Relaxed structures from a DFT study of interstitial H near the interface of Si4O5N2 on Si(001)

They can include metastable forms and reference structures, such as a clean host or a free molecule. Learned potentials proposed many of the starting structures, and made any amorphous part.

A periodic cell (H7N22O54Si154, charge +1), relaxed in r2SCAN:
237
Lattice="11.5491 0 0 0 11.5491 0 -0.5436 -0.5228 28.8671" pbc="T T T"
O 10.923 7.322 0.186
O 3.312 11.35 0.327
O 0.404 11.377 0.306
Si 10.31 11.431 0.514
Si 9.304 3.861 0.589
O 5.147 6.04 0.597
Si 4.953 11.27 0.628
Si 2.214 3.575 0.668
Si 4.576 7.553 0.66
Si 5.213 3.297 0.837
Si 9.477 7.471 1.024
Si 2.277 7.612 1.02
Si 1.855 11.376 1.124
Si 9.571 1.808 1.82
O 5.565 8.091 1.84
Si 5.478 5.255 2.041
Si 1.801 5.549 2.024
Si 9.56 9.604 1.973
Si 5.499 1.472 2.142
Si 1.848 1.848 2.242
Si 9.38 5.537 2.242
Si 5.543 9.683 2.284
Si 1.825 9.448 2.381
Si 7.594 1.748 3.266
Si 11.363 1.887 3.417
Si 7.392 5.635 3.422
Si 11.411 5.585 3.428
Si 7.622 9.683 3.391
Si 3.656 5.587 3.505
Si 11.348 9.485 3.518
Si 3.711 1.752 3.632
Si 3.698 9.596 3.736
Si 7.502 3.68 4.734
Si 7.503 7.642 4.702
Si 11.376 -0.071 4.786
Si 7.595 -0.034 4.817
Si 11.362 7.527 4.808
Si 3.708 3.716 4.913
Si 11.386 3.734 4.861
Si 3.708 7.543 4.865
Si 3.656 -0.071 5.048
Si 9.413 7.566 6.128
Si 1.685 -0.078 6.249
Si 5.672 -0.082 6.215
Si 9.488 -0.073 6.19
Si 1.756 3.719 6.233
Si 5.651 3.712 6.214
Si 9.42 3.735 6.16
Si 1.745 7.57 6.172
Si 5.647 7.594 6.177
Si 5.649 5.67 7.548
Si 9.418 5.667 7.532
Si 1.734 9.508 7.52
Si 5.635 9.524 7.536
Si 9.459 9.511 7.501
Si 1.737 1.819 7.606
Si 5.638 1.808 7.588
Si 9.465 1.828 7.566
Si 1.749 5.672 7.565
Si 3.693 1.805 8.912
Si 7.548 1.805 8.937
Si 11.378 1.817 8.949
Si 3.695 5.693 8.907
Si 7.532 5.678 8.943
Si 11.356 5.672 8.906
Si -0.166 9.521 8.877
Si 3.676 9.541 8.857
Si 7.55 9.531 8.897
Si 3.675 3.739 10.24
Si -0.149 7.629 10.243
Si -0.15 -0.133 10.287
Si 3.672 -0.121 10.262
Si 7.537 -0.118 10.304
Si -0.169 3.74 10.274
Si 7.523 3.732 10.266
Si 7.542 7.633 10.274
Si 3.689 7.658 10.256
Si 5.573 -0.109 11.641
Si 9.479 -0.125 11.647
Si 1.768 3.713 11.624
Si 9.445 3.71 11.597
Si 5.585 3.763 11.601
Si 1.766 7.625 11.631
Si 5.61 7.695 11.632
Si 9.49 7.669 11.591
Si 1.783 -0.129 11.669
Si 9.562 5.693 12.803
Si 1.851 5.66 12.925
Si 5.62 5.73 12.889
Si 1.724 1.795 13.035
Si 5.493 1.832 12.957
Si 9.453 1.796 12.991
Si 1.772 9.517 13.076
Si 9.449 9.542 13.059
Si 5.576 9.591 13.108
Si 7.641 5.827 14.051
Si 7.447 1.814 14.236
Si -0.104 5.602 14.182
Si 3.764 5.669 14.327
Si -0.212 1.807 14.418
Si 3.632 1.826 14.431
Si -0.186 9.542 14.429
Si 3.67 9.427 14.524
Si 7.539 9.629 14.49
Si 7.643 3.872 15.261
Si -0.041 7.487 15.534
Si 7.572 7.591 15.627
Si -0.021 3.782 15.698
Si 3.434 -0.129 15.762
Si 11.11 -0.09 15.849
Si 7.136 0.082 15.827
Si 3.762 3.789 15.774
Si 3.807 7.443 15.907
Si 9.46 4.054 16.717
Si 5.897 4.287 16.689
Si 9.577 7.279 16.783
Si 5.862 6.679 16.969
Si 1.747 6.921 16.959
Si 1.52 0.226 17.082
H 1.603 1.72 17.084
Si 1.862 4.412 17.079
Si 5.209 -0.205 17.234
O 8.03 0.917 17.361
N 9.416 5.636 17.362
Si 9.599 0.2 17.73
H 9.281 3.164 17.884
O 6.585 3.461 17.994
O 5.145 9.953 18.148
O 1.379 7.849 18.271
N 5.465 1.121 18.371
Si 6.965 1.942 18.363
N 9.811 7.798 18.449
O 6.293 6.855 18.54
O 2.005 3.7 18.563
O 9.288 10.404 18.558
O 10.301 1.275 18.704
Si 9.758 6.137 18.94
Si 1.778 -0.05 19.419
O 11.164 5.516 19.459
Si 9.305 9.04 19.477
Si 4.339 9.889 19.589
N 3.483 -0.147 19.653
O 3.344 8.626 19.709
Si 4.486 1.263 19.796
O 7.635 1.904 19.812
Si 1.735 8.381 19.752
Si 7.142 7.018 19.912
N 7.73 8.643 20.027
N 1.084 1.517 20.053
Si 1.962 3.064 20.063
N 8.541 5.958 20.109
N 1.092 10.002 20.084
Si 10.928 1.429 20.209
N 3.521 2.527 20.581
Si 0.437 5.712 20.85
O 1.299 7.135 20.753
O 10.254 9.141 20.835
O 5.373 9.735 20.811
O 7.612 11.131 20.93
O 10.598 0.089 21.029
O 10.225 2.637 21.013
O 1.349 4.323 20.981
H 6.152 6.759 20.959
Si 6.96 9.678 21.131
Si 7.13 1.1 21.161
N 5.448 1.197 21.261
Si -0.157 10.245 21.253
Si 9.023 5.672 21.734
H 3.067 0.49 22.111
Si 3.984 1.631 22.088
N 10.746 5.855 22.058
O 8.561 4.205 22.233
Si 9.241 2.751 22.32
O 7.996 1.715 22.363
O 8.108 6.726 22.547
O 7.228 9.227 22.66
O 0.534 10.392 22.712
O 5.624 7.35 23.401
Si 7.201 7.771 23.364
O 10.098 2.505 23.646
O 4.031 2.066 23.654
Si 10.961 6.165 23.75
H 1.228 4.697 23.786
O 10.817 7.754 24.088
Si 1.002 10.931 24.201
N 0.863 5.466 24.334
O 2.508 -0.01 24.367
H 7.07 4.38 24.37
O 3.222 8.097 24.351
O 9.641 5.543 24.478
O 0.038 0.599 24.633
Si 4.692 7.499 24.718
Si 3.603 1.066 24.922
N 7.831 7.737 24.95
Si 10.466 1.698 24.995
N 7.107 4.959 25.197
N 0.878 9.518 25.153
O 4.919 0.276 25.43
O 4.583 6.028 25.426
Si 8.387 6.082 25.357
Si 10.908 8.773 25.359
O 9.787 9.931 25.431
O 9.197 0.935 25.644
Si 2.196 8.526 25.557
N 5.376 8.623 25.828
O 10.994 2.809 26.023
Si 1.355 5.569 25.991
N 7.272 10.555 26.031
O 3.04 1.985 26.126
Si 7.056 8.834 26.052
Si 5.734 5.154 26.201
O 1.803 7.103 26.228
Si 8.896 11.017 26.262
O 2.483 4.492 26.423
Si 5.938 -0.072 26.664
O 10.875 7.936 26.736
O 2.964 9.408 26.66
N 5.106 3.678 26.813
Si 3.412 3.305 27.031
N 0.014 5.281 27.036
N 8.877 6.162 26.977
Si 4.455 9.117 27.18
O 6.499 1.306 27.308
Si -0.383 3.645 27.386
O 6.3 6.044 27.446
Si 10.466 6.534 27.451
O 7.453 8.393 27.571
Si 6.095 2.759 27.94
N 5.106 10.551 27.889
O 9.224 11.001 27.852
Si 7.63 6.81 27.975
O 0.742 2.848 28.214
O 4.371 7.903 28.224
O 9.917 3.636 28.375
O 7.455 3.453 28.474
H 1.215 7.338 28.533
N 3.206 2.994 28.744

A periodic cell (H7N22O54Si154, net moment 1 μB), relaxed in HSE06:
237
Lattice="11.5491 0 0 0 11.5491 0 -0.5436 -0.5228 28.8671" pbc="T T T"
O 10.92 7.292 0.173
O 3.304 11.331 0.341
O 0.394 11.364 0.327
Si 10.303 11.418 0.529
Si 9.302 3.838 0.583
O 5.153 6.036 0.615
Si 4.944 11.255 0.632
Si 2.213 3.577 0.687
Si 4.578 7.544 0.679
Si 5.195 3.296 0.84
Si 9.478 7.453 1.009
Si 2.279 7.594 1.041
Si 1.849 11.363 1.135
Si 9.57 1.792 1.829
O 5.562 8.082 1.859
Si 9.561 9.582 1.976
Si 5.49 1.463 2.138
Si 5.475 5.247 2.054
Si 1.806 5.536 2.05
Si 1.851 1.837 2.248
Si 9.382 5.521 2.232
Si 5.539 9.673 2.296
Si 1.822 9.435 2.391
Si 7.589 1.73 3.265
Si 11.362 1.867 3.418
Si 7.397 5.615 3.425
Si 11.406 5.567 3.433
Si 7.623 9.664 3.395
Si 3.659 5.574 3.522
Si 11.344 9.464 3.525
Si 3.711 1.733 3.638
Si 3.695 9.58 3.745
Si 7.501 3.659 4.735
Si 7.505 7.622 4.705
Si 7.594 -0.052 4.819
Si 11.359 7.507 4.813
Si 11.373 11.458 4.786
Si 3.709 3.695 4.917
Si 11.379 3.711 4.856
Si 3.708 7.528 4.876
Si 3.655 -0.088 5.056
Si 9.412 7.545 6.134
Si 1.679 -0.103 6.25
Si 5.673 -0.102 6.218
Si 9.488 -0.092 6.192
Si 1.748 3.69 6.219
Si 5.651 3.69 6.215
Si 9.418 3.711 6.159
Si 1.742 7.546 6.176
Si 5.649 7.574 6.183
Si 1.738 5.634 7.548
Si 5.646 5.646 7.547
Si 9.419 5.641 7.531
Si 1.731 9.485 7.523
Si 5.635 9.504 7.539
Si 9.459 9.492 7.504
Si 1.731 1.797 7.598
Si 5.638 1.788 7.589
Si 9.465 1.808 7.566
Si 3.685 1.782 8.902
Si 7.549 1.782 8.936
Si 11.379 1.794 8.947
Si 3.676 5.648 8.885
Si 7.534 5.648 8.936
Si 11.359 5.642 8.904
Si -0.168 9.499 8.883
Si 3.674 9.517 8.856
Si 7.55 9.509 8.897
Si 3.677 3.707 10.239
Si -0.153 7.598 10.24
Si 3.655 7.605 10.218
Si -0.15 -0.151 10.29
Si 3.669 -0.136 10.256
Si 7.535 -0.139 10.302
Si -0.164 3.713 10.276
Si 7.528 3.706 10.267
Si 7.537 7.601 10.26
Si 5.567 -0.136 11.63
Si 9.477 -0.143 11.646
Si 1.774 3.696 11.628
Si 5.59 3.707 11.6
Si 9.452 3.675 11.596
Si 1.758 7.622 11.635
Si 5.57 7.611 11.564
Si 9.485 7.633 11.582
Si 1.785 -0.133 11.671
Si 9.559 5.658 12.8
Si 1.853 5.653 12.918
Si 5.627 5.676 12.873
Si 1.744 1.786 13.05
Si 5.541 1.793 12.982
Si 9.452 1.774 13.005
Si 5.503 9.49 12.988
Si 9.431 9.507 13.032
Si 1.749 9.525 13.091
Si 7.64 5.715 14.06
Si -0.101 5.616 14.174
Si 7.477 1.706 14.299
Si 3.773 5.657 14.31
Si 7.428 9.502 14.307
Si -0.2 1.809 14.42
Si 3.666 1.812 14.437
Si -0.221 9.588 14.439
Si 3.673 9.437 14.509
Si 7.663 3.782 15.327
Si -0.039 7.516 15.515
Si 7.562 7.542 15.544
Si 7.223 -0.189 15.714
Si -0.014 3.8 15.685
Si 3.527 -0.124 15.797
Si 3.785 3.792 15.764
Si 11.092 -0.042 15.894
Si 3.817 7.444 15.871
Si 5.907 4.3 16.723
Si 9.56 7.327 16.735
Si 9.494 4.092 16.759
Si 5.874 6.692 16.937
Si 1.76 6.932 16.93
H 1.664 1.748 17.035
Si 1.879 4.425 17.049
Si 1.56 0.253 17.057
Si 5.354 -0.186 17.259
N 9.43 5.697 17.337
O 8.127 1.266 17.602
Si 9.513 0.339 17.751
H 9.416 3.296 17.996
O 6.522 3.569 18.099
O 5.191 9.987 18.181
O 1.425 7.858 18.253
N 5.531 1.15 18.417
N 9.771 7.877 18.395
Si 6.989 2.068 18.481
O 2.02 3.732 18.542
O 6.329 6.928 18.496
O 9.248 10.508 18.565
O 10.411 1.282 18.726
Si 9.757 6.222 18.909
Si 1.804 -0.005 19.398
O 11.161 5.609 19.44
Si 9.294 9.129 19.433
Si 4.361 9.93 19.597
N 3.502 -0.114 19.664
Si 1.765 8.414 19.727
O 3.371 8.661 19.703
Si 4.514 1.283 19.812
Si 7.155 7.095 19.879
O 7.527 2.095 19.994
Si 1.984 3.103 20.041
N 7.736 8.719 20.024
N 1.125 1.555 20.07
N 8.552 6.033 20.09
N 1.123 10.033 20.055
Si 10.971 1.446 20.232
N 3.544 2.572 20.573
O 1.315 7.18 20.739
Si 0.444 5.764 20.824
O 10.274 9.183 20.777
O 5.377 9.77 20.836
O 1.353 4.372 20.944
H 6.159 6.824 20.92
O 7.592 -0.34 20.981
O 10.662 0.113 21.071
O 10.232 2.62 21.055
Si 6.965 9.738 21.138
Si -0.122 10.253 21.225
N 5.398 1.185 21.332
Si 7.082 1.166 21.258
Si 9.027 5.703 21.704
N 10.752 5.892 22.04
H 2.944 0.579 22.102
Si 3.927 1.663 22.089
O 8.586 4.23 22.203
Si 9.233 2.764 22.341
O 7.97 1.752 22.466
O 8.099 6.73 22.542
O 7.232 9.243 22.659
O 0.567 10.338 22.697
Si 7.195 7.784 23.345
O 5.618 7.367 23.395
O 3.993 2.072 23.666
O 10.085 2.532 23.679
H 1.249 4.738 23.742
Si 10.953 6.173 23.733
O 10.809 7.754 24.1
Si 1.002 10.907 24.177
N 0.847 5.46 24.323
O 2.496 -0.016 24.375
H 7.065 4.383 24.358
O 3.22 8.084 24.361
O 9.633 5.551 24.46
O 0.014 0.568 24.581
Si 4.694 7.497 24.717
Si 3.59 1.062 24.922
N 7.814 7.737 24.939
Si 10.469 1.677 24.987
N 7.107 4.954 25.189
N 0.879 9.508 25.156
Si 8.38 6.089 25.334
O 4.904 0.265 25.43
O 4.595 6.024 25.419
Si 10.911 8.763 25.37
O 9.781 9.908 25.469
Si 2.19 8.505 25.561
O 9.21 0.914 25.656
N 5.368 8.617 25.836
O 11.034 2.748 26.038
Si 1.342 5.548 25.975
Si 7.048 8.829 26.049
N 7.264 10.551 26.043
O 3.046 1.971 26.142
Si 5.739 5.147 26.195
O 1.795 7.078 26.223
Si 8.892 11.006 26.28
O 2.473 4.476 26.408
Si 5.919 -0.083 26.663
O 10.892 7.917 26.741
O 2.955 9.371 26.675
N 5.101 3.679 26.817
Si 3.407 3.302 27.03
N 0.001 5.254 27.018
N 8.876 6.165 26.954
Si 4.449 9.1 27.191
O 6.466 1.296 27.311
Si -0.389 3.618 27.382
O 6.308 6.029 27.444
Si 10.464 6.514 27.438
O 7.448 8.382 27.562
Si 6.075 2.75 27.944
N 5.092 10.539 27.892
O 9.212 10.993 27.871
Si 7.636 6.803 27.958
O 4.374 7.898 28.248
O 0.719 2.855 28.256
O 9.883 3.606 28.335
O 7.433 3.42 28.5
H 1.219 7.295 28.55
N 3.194 3.004 28.744

A periodic cell (H13N44O108Si308, charge +1), relaxed in HSE06:
473
Lattice="11.5491 11.5491 0 -11.5491 11.5491 0 -0.5436 -0.5228 28.8671" pbc="T T T"
O -0.627 7.279 0.178
O -0.636 18.836 0.16
O -8.247 11.316 0.346
O -11.157 11.352 0.328
O 0.391 11.355 0.336
O 3.302 11.321 0.351
Si -1.25 11.406 0.539
Si 10.3 11.417 0.52
Si -2.246 3.828 0.584
O 5.149 6.027 0.613
Si -6.607 11.243 0.632
Si 4.942 11.246 0.638
Si -2.25 15.375 0.579
O 5.145 17.574 0.62
Si 2.2 3.557 0.655
Si -6.977 7.534 0.681
Si 4.575 7.536 0.681
Si 2.202 15.113 0.684
Si -6.363 14.834 0.824
Si 5.186 14.833 0.847
Si -2.069 7.443 1.013
Si 2.275 7.584 1.042
Si -2.075 18.994 1.002
Si 2.274 19.132 1.047
Si -9.704 11.35 1.138
Si 1.845 11.352 1.143
Si -1.981 13.334 1.835
Si 9.567 13.334 1.833
O -5.988 8.072 1.858
O 5.557 8.071 1.863
Si 1.798 5.519 2.036
Si -1.99 9.57 1.986
Si 9.556 9.575 1.971
Si -6.081 16.781 2.049
Si -6.062 13.007 2.133
Si 5.486 13.002 2.148
Si 5.469 16.785 2.059
Si 1.799 17.074 2.053
Si -2.167 5.511 2.236
Si -9.704 13.379 2.24
Si -2.169 17.062 2.228
Si -6.012 9.662 2.298
Si 5.535 9.663 2.301
Si 1.846 13.377 2.254
Si 1.818 9.422 2.397
Si 1.817 20.973 2.397
Si -3.965 13.272 3.267
Si 7.585 13.27 3.272
Si -0.188 1.863 3.421
Si -4.154 5.602 3.427
Si -0.143 5.557 3.435
Si -3.931 9.651 3.4
Si 7.619 9.653 3.395
Si -0.188 13.408 3.428
Si -0.149 17.107 3.437
Si -4.156 17.152 3.421
Si 3.65 5.56 3.515
Si -0.206 9.454 3.533
Si 3.652 17.112 3.526
Si -0.211 21.006 3.525
Si -7.843 13.278 3.633
Si 3.704 13.272 3.647
Si -7.857 9.569 3.748
Si 3.691 9.568 3.751
Si -4.047 7.61 4.709
Si 7.499 7.611 4.705
Si -4.051 15.2 4.737
Si 7.5 15.198 4.742
Si -0.19 7.496 4.819
Si -0.177 11.448 4.795
Si -3.959 11.488 4.82
Si 7.584 11.485 4.823
Si 11.365 11.453 4.786
Si -0.194 19.048 4.816
Si -0.168 3.706 4.868
Si 3.701 7.514 4.877
Si -7.847 15.237 4.921
Si 3.706 15.235 4.926
Si -0.169 15.254 4.869
Si 3.702 19.067 4.881
Si 3.647 11.448 5.063
Si -7.9 11.455 5.052
Si -2.139 7.533 6.138
Si -2.143 19.085 6.133
Si -2.133 3.705 6.167
Si 1.75 3.69 6.239
Si 1.74 7.538 6.184
Si -5.904 7.56 6.185
Si 5.642 7.562 6.184
Si -9.876 11.446 6.247
Si -5.882 11.438 6.215
Si -2.066 11.445 6.194
Si 5.662 11.429 6.227
Si 9.478 11.45 6.191
Si -5.903 15.233 6.217
Si -2.135 15.25 6.163
Si 1.751 15.235 6.239
Si 5.65 15.223 6.222
Si 1.737 19.087 6.183
Si 1.675 11.435 6.263
Si -2.129 5.635 7.543
Si -5.917 9.494 7.537
Si -2.091 9.479 7.508
Si 1.726 9.472 7.538
Si 9.444 9.485 7.502
Si -2.135 17.182 7.532
Si 1.716 21.035 7.518
Si 1.725 1.788 7.61
Si -5.897 5.632 7.55
Si 1.743 5.64 7.574
Si 5.621 9.485 7.553
Si -5.918 13.327 7.587
Si -2.087 13.344 7.57
Si 1.732 13.334 7.613
Si 5.631 13.319 7.597
Si 9.454 13.348 7.571
Si -5.907 17.188 7.553
Si 1.749 17.183 7.573
Si -7.886 9.516 8.839
Si -4.015 5.638 8.948
Si -0.193 5.644 8.923
Si 3.688 5.662 8.912
Si -4 9.496 8.898
Si -0.174 9.481 8.897
Si 3.662 9.497 8.882
Si 7.541 9.501 8.905
Si -7.865 13.323 8.908
Si -4.007 13.319 8.934
Si 3.685 13.307 8.921
Si 7.539 13.316 8.945
Si -4.018 17.195 8.941
Si -0.197 17.185 8.905
Si 3.703 17.189 8.908
Si -0.184 21.052 8.877
Si -0.185 1.79 8.952
Si -0.175 13.33 8.954
Si 3.668 3.707 10.237
Si -7.868 7.623 10.216
Si -0.17 19.15 10.227
Si -0.179 -0.153 10.296
Si -4.029 3.692 10.274
Si -0.179 3.709 10.284
Si -4.006 7.595 10.273
Si -0.156 7.593 10.279
Si 3.665 7.608 10.284
Si 7.529 7.597 10.274
Si -7.888 11.397 10.255
Si -4.014 11.397 10.301
Si -0.147 11.382 10.297
Si 3.67 11.386 10.285
Si 7.526 11.397 10.319
Si -4.027 15.245 10.259
Si 3.688 15.233 10.254
Si -0.168 15.254 10.277
Si -2.111 3.662 11.607
Si 1.764 3.681 11.621
Si -2.074 7.616 11.619
Si -5.957 7.673 11.591
Si 5.597 7.665 11.632
Si -5.981 11.404 11.627
Si -2.071 11.391 11.645
Si -2.107 15.219 11.592
Si 1.773 15.219 11.623
Si 5.597 15.243 11.625
Si -5.965 15.278 11.585
Si 1.761 19.135 11.58
Si -2.073 19.192 11.586
Si 1.749 7.577 11.691
Si -9.783 11.401 11.654
Si 1.779 11.373 11.691
Si 5.57 11.4 11.664
Si 9.457 11.405 11.677
Si -2.037 5.629 12.834
Si -5.985 5.71 12.833
Si -2.011 17.208 12.786
Si 5.595 5.693 12.872
Si -6.051 13.349 12.934
Si 1.822 17.188 12.891
Si -2.115 1.779 13.038
Si 1.719 1.774 13.031
Si 1.788 5.588 12.978
Si -9.771 9.469 13.01
Si -2.089 13.308 12.994
Si 1.749 13.304 13.043
Si 5.557 13.318 13.019
Si -2.086 9.51 13.058
Si 1.792 9.484 13.133
Si 5.603 9.54 13.12
Si 9.434 9.504 13.067
Si -5.959 9.551 13.085
Si -4.005 5.79 14.019
Si -3.935 17.349 14.028
Si -4.107 13.328 14.22
Si -0.125 17.104 14.154
Si -0.187 5.469 14.253
Si 3.744 5.636 14.319
Si 3.723 17.231 14.285
Si -0.204 1.743 14.426
Si -0.193 13.305 14.409
Si 7.479 13.292 14.371
Si -7.908 13.361 14.402
Si 3.662 13.356 14.437
Si -0.151 21.014 14.361
Si -7.888 9.418 14.459
Si -0.188 9.472 14.453
Si -3.991 9.604 14.475
Si 7.535 9.631 14.514
Si 3.719 9.438 14.569
Si -3.962 15.395 15.229
Si -4.164 3.881 15.274
Si -0.094 7.389 15.546
Si -0.069 18.982 15.503
Si -4 7.55 15.579
Si -3.99 19.105 15.602
Si -8.057 11.398 15.706
Si -0.064 15.291 15.673
Si 3.668 15.367 15.724
Si -0.285 -0.205 15.782
Si -0.227 3.643 15.831
Si 3.703 3.763 15.76
Si -7.79 7.472 15.848
Si 3.65 11.45 15.839
Si -4.388 11.601 15.829
Si 3.799 7.408 15.898
Si -0.357 11.413 15.851
Si 7.563 11.553 16.045
Si -2.14 15.546 16.671
Si -5.698 15.803 16.675
Si -2.444 3.896 16.758
Si -2.041 7.117 16.771
Si 5.671 16.003 16.767
Si -1.997 18.754 16.763
Si -5.749 6.802 16.929
Si 1.729 6.872 16.936
Si 1.724 18.447 16.913
H 1.667 1.685 17.02
Si 5.857 6.65 16.961
Si -9.94 11.737 17.024
Si 1.637 11.776 17.049
H 1.649 13.274 17.029
Si 1.801 15.956 17.045
Si 1.766 4.357 17.063
Si -6.321 11.308 17.205
Si 5.524 11.533 17.313
O -3.496 12.4 17.336
N -2.164 17.11 17.348
N -2.235 5.472 17.417
Si 9.603 11.535 17.477
Si -1.906 11.706 17.715
O -3.234 2.793 17.766
H -2.298 14.626 17.818
O -4.97 14.954 17.945
O -6.41 9.924 18.117
O 1.405 7.831 18.239
O 5.346 10.134 18.213
O 1.392 19.374 18.232
N -6.087 12.632 18.343
Si -4.584 13.443 18.328
O 6.055 15.512 18.32
N -1.792 7.7 18.408
N 5.644 12.916 18.421
N -1.752 19.258 18.423
O -1.329 1.123 18.524
O 1.998 3.684 18.549
O 6.3 6.863 18.524
O -5.245 6.96 18.486
O -2.21 10.341 18.508
O 9.396 10.273 18.471
O 1.996 15.267 18.534
Si 6.912 14.16 18.591
O -1.243 12.784 18.707
Si -1.826 17.619 18.924
Si -1.83 6.062 18.951
Si -2.209 8.982 19.433
Si -9.771 11.464 19.36
Si 1.844 11.527 19.385
Si -2.205 20.527 19.438
O -0.398 5.504 19.458
O -0.424 17.006 19.458
O 3.41 8.696 19.575
Si -7.205 9.86 19.562
Si 4.418 9.968 19.557
N -8.067 11.367 19.633
N 3.557 11.479 19.6
Si 1.811 8.386 19.696
O -8.192 8.592 19.686
Si 1.747 19.9 19.711
Si -7.08 12.781 19.762
Si 4.552 12.896 19.795
O -3.92 13.409 19.777
N 1.021 1.474 19.94
Si -4.41 7.024 19.877
Si -4.408 18.6 19.899
Si -0.705 1.324 20.028
Si 1.91 3.018 20.029
N -3.773 8.63 20.031
N 7.754 8.669 20.005
N -10.436 9.967 20.041
N 1.105 13.073 20.022
Si 1.97 14.629 20.032
N -3.042 5.926 20.122
N 1.18 10.01 20.054
O 7.412 13.856 20.089
N -3.037 17.502 20.107
Si -0.594 12.948 20.201
N -8.082 14.015 20.556
N 3.525 14.115 20.576
O 1.36 7.122 20.697
O -1.204 9.097 20.746
O 1.295 18.656 20.704
Si 0.454 5.716 20.826
O -6.152 9.71 20.768
O 5.388 9.732 20.823
O 7.551 11.241 20.81
Si 0.421 17.247 20.824
O -1.249 20.61 20.796
O -1.402 2.503 20.895
H -5.417 6.779 20.914
H 6.144 6.813 20.945
O 10.582 11.555 20.911
O 1.324 4.295 20.953
O -3.938 11.119 20.96
O -0.892 11.597 21.01
O -1.318 14.13 21.025
O 1.342 15.87 20.962
Si -4.572 9.656 21.117
Si 6.989 9.748 21.077
Si -4.435 12.637 21.138
Si -0.089 10.21 21.204
N -6.116 12.744 21.221
Si 7.054 12.733 21.225
Si -0.145 21.75 21.197
N 5.376 12.714 21.34
Si -2.527 5.634 21.734
Si -2.535 17.229 21.725
N -0.795 5.876 22.038
N -0.808 17.413 22.041
H -8.472 11.972 22.091
H 2.907 12.102 22.078
Si -7.587 13.137 22.054
Si 3.899 13.18 22.079
O -2.909 4.145 22.218
O -2.964 15.75 22.218
Si -2.289 2.662 22.267
O -3.588 13.282 22.334
Si -2.317 14.283 22.313
O 7.998 13.2 22.445
O -3.454 18.282 22.539
O -3.473 6.653 22.559
O -4.33 9.177 22.642
O 7.29 9.279 22.607
O 0.57 10.328 22.684
O -11.025 10.389 22.67
Si 7.215 7.828 23.324
O -5.944 7.322 23.399
O 5.632 7.431 23.377
Si -4.367 7.728 23.351
O -1.377 2.425 23.567
O -7.527 13.574 23.619
Si -0.596 6.157 23.735
O 3.968 13.594 23.654
O -1.498 14.02 23.66
H 1.282 16.318 23.726
Si -0.598 17.714 23.731
H 1.217 4.691 23.76
O -0.747 7.737 24.103
O -0.754 19.299 24.078
Si -10.544 10.895 24.164
Si 1 10.89 24.173
N 0.85 5.449 24.318
O -9.042 11.511 24.34
H -4.487 15.949 24.335
N 0.843 17.004 24.323
H -4.469 4.33 24.391
O -8.33 8.055 24.355
O 3.225 8.091 24.352
O 2.494 11.512 24.374
O -1.915 5.527 24.459
O -1.921 17.097 24.453
O 0.05 0.547 24.646
O 0.01 12.097 24.574
Si -6.86 7.468 24.724
Si 4.704 7.513 24.702
N -3.741 7.708 24.94
Si -7.948 12.587 24.895
Si 3.583 12.595 24.924
N -3.727 19.306 24.924
Si -1.069 1.66 24.954
Si -1.088 13.2 24.986
N 0.875 9.491 25.148
N 0.883 21.03 25.119
N -4.441 4.929 25.202
N -4.444 16.511 25.172
Si -3.167 6.063 25.341
Si -3.175 17.647 25.321
O 4.606 6.03 25.384
Si -0.639 8.747 25.374
O -6.642 11.79 25.419
O 4.902 11.809 25.433
O 4.593 17.549 25.432
Si -0.642 20.304 25.352
O -1.772 9.888 25.474
O 9.787 9.909 25.462
Si -9.36 8.486 25.553
Si 2.193 8.497 25.556
O 9.205 12.461 25.613
O -2.34 12.441 25.667
N -6.185 8.596 25.835
N 5.37 8.618 25.839
O -0.56 2.779 25.988
Si 1.344 5.54 25.971
Si -4.505 8.808 26.048
Si 7.05 8.833 26.048
N -4.288 10.531 26.043
N 7.266 10.553 26.043
O -0.523 14.29 26.019
Si 1.339 17.086 25.977
O -8.493 13.518 26.097
O 3.039 13.508 26.14
Si -5.81 5.127 26.206
O 1.8 7.069 26.213
Si -5.812 16.698 26.177
O 1.799 18.614 26.229
Si -2.66 10.983 26.29
Si 8.896 11.013 26.265
O 2.477 4.467 26.392
O 2.467 16.01 26.41
O -0.652 7.905 26.746
O -8.598 9.363 26.661
O 2.953 9.363 26.674
Si -5.632 11.45 26.66
Si 5.918 11.461 26.668
O -0.656 19.454 26.72
N -6.446 15.225 26.8
N 5.097 15.211 26.826
N -2.681 17.716 26.941
N 0.005 5.244 27.018
N -2.667 6.15 26.958
Si -8.139 14.839 27.007
Si 3.401 14.836 27.033
N -0.009 16.791 27.01
Si -7.107 9.087 27.187
Si 4.447 9.094 27.193
O -5.089 12.836 27.3
O 6.468 12.837 27.32
Si -0.402 3.607 27.36
Si -1.08 6.502 27.443
Si -0.398 15.155 27.371
O -5.248 17.577 27.43
Si -1.091 18.057 27.426
O -5.239 6.014 27.451
O -4.101 8.365 27.561
O 7.449 8.379 27.559
N -6.464 10.526 27.889
N 5.089 10.533 27.896
O -2.344 10.973 27.881
O 9.223 11.015 27.857
Si -5.478 14.292 27.932
Si -3.91 6.788 27.962
Si 6.071 14.287 27.955
Si -3.919 18.347 27.95
O 0.714 2.828 28.214
O -7.188 7.888 28.247
O 0.711 14.395 28.249
O -1.666 3.586 28.331
O 4.372 7.892 28.251
O -1.676 15.136 28.321
O -4.121 3.413 28.511
H 1.22 7.297 28.549
O -4.124 14.958 28.503
H 1.214 18.836 28.555
N -8.362 14.534 28.72
N 3.186 14.537 28.747
